{"compound": "tetragonal Hf2TiTaN", "space_group": "P4/mmm, No. 123", "system": "neutral tantalum vacancy (V_Ta), 40-atom supercell", "method": "GGA-PBEsol", "density of states N(E) averaged over approximately EF ± 0.4 eV [states/eV per atom]": 0.768}
{"compound": "tetragonal Mg4Pd3In", "space_group": "P4/mmm, No. 123", "method": "r²SCAN", "density of states N(E) averaged over approximately EF ± 0.4 eV [states/eV per atom]": 0.324}
{"compound": "tetragonal Ta3W2", "space_group": "I4/mmm, No. 139", "system": "molybdenum incorporated on the tungsten sublattice (Mo_W), site fraction 1/10", "method": "TM", "density of states N(E) averaged over approximately EF ± 0.4 eV [states/eV per atom]": 0.927}
{"compound": "tetragonal Ba2Ag3In4Ga", "space_group": "P-4m2, No. 115", "system": "neutral silver vacancy (V_Ag) (4-fold site), 30-atom supercell", "method": "HSE", "density of states N(E) averaged over approximately EF ± 0.4 eV [states/eV per atom]": 0.459}
{"compound": "Ta10Ge5Si", "space_group": "I422", "system": "Ga substituting for Ge (9-fold site), 20% Ga", "method": "r2SCAN+rVV10", "density of states N(E) averaged over approximately EF ± 0.4 eV [states/eV per atom]": 0.281}
{"compound": "tetragonal SrAgCuSi2", "space_group": "I-4m2, No. 119", "system": "lead incorporated on the silicon sublattice (Pb_Si), site fraction 1/10", "method": "r²SCAN", "density of states N(E) averaged over approximately EF ± 0.4 eV [states/eV per atom]": 0.317}
{"compound": "monoclinic HfZrTaTe4Se2", "space_group": "Cm, No. 8", "method": "DFT-LDA", "density of states N(E) averaged over approximately EF ± 0.4 eV [states/eV per atom]": 0.431}
{"compound": "trigonal Hf6VSb2", "space_group": "P31m, No. 157", "system": "neutral hafnium vacancy (Vac_Hf) (14-fold site), 27-atom supercell", "method": "r²SCAN", "density of states N(E) averaged over approximately EF ± 0.4 eV [states/eV per atom]": 0.701}
{"compound": "monoclinic Cu3AgP4Se4", "space_group": "Pm, No. 6", "method": "r2SCAN-L", "density of states N(E) averaged over approximately EF ± 0.4 eV [states/eV per atom]": 0.193}
{"compound": "tetragonal MgAgCu", "space_group": "P4/nmm, No. 129", "system": "gold incorporated on the copper sublattice (Au_Cu), site fraction 1/8", "method": "DFT-LDA", "density of states N(E) averaged over approximately EF ± 0.4 eV [states/eV per atom]": 0.307}
{"compound": "trigonal ordered Hf0.25Ti0.75Zn2", "space_group": "P3m1, No. 156", "system": "neutral titanium vacancy (V_Ti) (next to 3 Hf, 1 Ti and 12 Zn), 36-atom supercell", "method": "vdW-DF2", "density of states N(E) averaged over approximately EF ± 0.4 eV [states/eV per atom]": 0.773, "spin polarization around the Fermi energy [%]": -10.85, "total magnetic moment per cell [μB]": 9.85, "highest spin moment of any atom [μB]": 0.861}
{"compound": "tetragonal La2Ni4SbAs3", "space_group": "P-4m2, No. 115", "method": "r2SCAN+SOC", "density of states N(E) averaged over approximately EF ± 0.4 eV [states/eV per atom]": 0.524}
{"compound": "orthorhombic BaMgAl2Si", "space_group": "Imm2, No. 44", "system": "neutral barium vacancy (V_Ba), 25-atom supercell", "method": "HSE", "density of states N(E) averaged over approximately EF ± 0.4 eV [states/eV per atom]": 0.238}
{"compound": "purple plague (AuAl2)", "space_group": "Fm-3m", "method": "WC", "density of states N(E) averaged over approximately EF ± 0.4 eV [states/eV per atom]": 0.296}
{"compound": "tetragonal CaFe4Al8", "space_group": "I4/mmm, No. 139", "system": "neutral iron vacancy (V_Fe), 26-atom supercell", "method": "vdW-DF-cx", "density of states N(E) averaged over approximately EF ± 0.4 eV [states/eV per atom]": 0.641, "spin polarization around the Fermi energy [%]": -27.89, "total magnetic moment per cell [μB]": 9.427, "highest spin moment of any atom [μB]": 1.733}
{"compound": "cubic NbRuCu4", "space_group": "F-43m, No. 216", "method": "r2SCAN+rVV10", "density of states N(E) averaged over approximately EF ± 0.4 eV [states/eV per atom]": 0.566}
{"compound": "LaAl", "space_group": "Cmcm", "system": "Sn substituting for Al (10-fold site), 1 in 16", "method": "r2SCAN+SOC", "density of states N(E) averaged over approximately EF ± 0.4 eV [states/eV per atom]": 0.656}
{"compound": "VMn3Te8", "system": "gallium incorporated on the manganese sublattice (Ga_Mn) in a sheet, site fraction 1/9", "method": "BEEF-vdW", "density of states N(E) averaged over approximately EF ± 0.4 eV [states/eV per atom]": 0.501, "spin polarization around the Fermi energy [%]": 38.28, "highest spin moment of any atom [μB]": 3.218}
{"compound": "trigonal W3VS4Se4", "space_group": "P3m1, No. 156", "method": "rVV10", "density of states N(E) averaged over approximately EF ± 0.4 eV [states/eV per atom]": 0.163, "spin polarization around the Fermi energy [%]": -29.48, "highest spin moment of any atom [μB]": 0.798}
{"compound": "trigonal ScTa11Nb20C16", "space_group": "P3m1, No. 156", "method": "GGA-PBEsol", "density of states N(E) averaged over approximately EF ± 0.4 eV [states/eV per atom]": 0.475}
{"compound": "tetragonal Sc2PdAu", "space_group": "P4/mmm, No. 123", "method": "GGA-PBEsol", "density of states N(E) averaged over approximately EF ± 0.4 eV [states/eV per atom]": 0.784}
{"compound": "Y2ZrSb3", "space_group": "I4/mmm", "system": "Pb substituting for Sb (next to 2 Y and 4 Zr), 1 in 15", "method": "BEEF-vdW", "density of states N(E) averaged over approximately EF ± 0.4 eV [states/eV per atom]": 0.401}
{"compound": "orthorhombic CrB4", "space_group": "Pnnm, No. 58", "method": "r²SCAN", "density of states N(E) averaged over approximately EF ± 0.4 eV [states/eV per atom]": 0.108, "VRH shear modulus G [GPa]": 280.7, "Hill-averaged Young's modulus [GPa]": 632.1, "νH": 0.126, "aggregate compressional wave velocity VP [km s⁻¹]": 12.30, "polycrystalline transverse sound velocity [km s⁻¹]": 8.044}
{"compound": "monoclinic Ni2GaP", "space_group": "P21/c, No. 14", "method": "HSE", "density of states N(E) averaged over approximately EF ± 0.4 eV [states/eV per atom]": 0.221}
{"compound": "cubic CaRh3O4", "space_group": "Pm-3n, No. 223", "method": "GGA-PBEsol", "density of states N(E) averaged over approximately EF ± 0.4 eV [states/eV per atom]": 0.903}
{"compound": "beta-Ti3Au", "space_group": "Pm-3n", "system": "Pb substituting for Ti, 1 in 24", "method": "rev-vdW-DF2", "density of states N(E) averaged over approximately EF ± 0.4 eV [states/eV per atom]": 1.112}
{"compound": "hexagonal Fe2Co", "space_group": "P-6m2, No. 187", "system": "nickel incorporated on the cobalt sublattice (Ni_Co), doped with 25% nickel", "method": "GGA-PBEsol", "remark": "doubtful: the cells may be in different spin or electronic states, so their differences needn't come from the stated change", "density of states N(E) averaged over approximately EF ± 0.4 eV [states/eV per atom]": 1.466, "total magnetic moment per cell [μB]": 5.858}
{"compound": "Nb9Ni2Pt16", "space_group": "Immm", "system": "close pair", "method": "AM05", "density of states N(E) averaged over approximately EF ± 0.4 eV [states/eV per atom]": 0.596}
{"compound": "tetragonal Ca2Rh4InGa3", "space_group": "P-4m2, No. 115", "system": "neutral antisite indium on the rhodium sublattice (In_Rh) (site 1 of 3), 30-atom supercell", "method": "optB88-vdW", "density of states N(E) averaged over approximately EF ± 0.4 eV [states/eV per atom]": 0.462}
{"compound": "Ag2Cu", "space_group": "P3m1", "system": "Au substituting for Ag (site 6 of 6), 1 in 24", "method": "r²SCAN", "density of states N(E) averaged over approximately EF ± 0.4 eV [states/eV per atom]": 0.262}
{"compound": "monoclinic SrCaRuGa", "space_group": "Pm, No. 6", "method": "HSE", "density of states N(E) averaged over approximately EF ± 0.4 eV [states/eV per atom]": 0.557, "mixing enthalpy with respect to R3m Sr2RuGa and R3m Ca2RuGa [meV per atom]": 2.723}
{"compound": "orthorhombic Mg4La2RhAg", "space_group": "Amm2, No. 38", "method": "mBEEF", "density of states N(E) averaged over approximately EF ± 0.4 eV [states/eV per atom]": 0.590}